Computed values

When a 4-atom Ag cluster on TiN(111) terminated by a complete NH layer at the positions of the next N layer (most favorable adsorption geometry found, cluster unreacted with the surface) is calculated with RPBE (remark: the same calculation in r2SCAN+rVV10 missed its lab check; a larger cell may hold a lower, longer shape; an idealized termination), the binding energy per atom against isolated adatoms (positive if bound) is 0.71 eV, the energy to detach one atom as an isolated adatom is 0.99 eV, the energy per atom relative to the bulk metal is 0.97 eV, the binding energy per atom against free atoms (positive if bound) is 1.04 eV and the energy to split into adsorbed clusters of 2 and 2 atoms is 0.83 eV.